Computed values

free-standing single layer of 1T-HfSe2 with one adsorbed potassium atom / dielectric-dependent range-separated hybrid r2SCAN / most stable charge with Fermi level in mid gap 1 e / highest stable charge 1 e / lowest stable charge 0.00 e